DFT results

## C2H4 on the unpassivated (111) face of bixbyite-phase Y2O3, coverage 0.52 per nm², intact
HSE06-D3//r2SCAN+rVV10 results
ΔE_ads (negative means binding): -0.64 eV

## O3 on GaN(0001) carrying F at a 3:4 ratio to the top Ga atoms, coverage 0.95 per nm², intact
rev-vdW-DF2//r2SCAN+rVV10 results
remark: not checked against measurements; the gap nearly closes, so it's sensitive to the cell and method; the slab has an unscreened polarization field; a bond of the surface opens
ΔE_ads (negative means binding): -0.89 eV

## Al(CH3)2Cl adsorbed on Al-terminated Al3Ti(110) precovered with 3.6 N(CH3)2 per nm², 1.4 nm² cell
r2SCAN+rVV10//rev-vdW-DF2 results
remark: the same calculation in rev-vdW-DF2 missed its lab check on clean surfaces; an adsorbed state may be short-lived
binding energy to the surface (negative if bound): -0.59 eV

## Al(Me-amd)Cl2* on mixed Al/Ru-terminated RuAl(110), Me-amd: N,N'-dimethylacetamidinate
rev-vdW-DF2 results
remark: this method missed its lab check
binding energy to the surface (negative if bound): -2.18 eV
reaction energy of formation from solid aluminum and the gases CH4, NH3, HCl and H2: -1.24 eV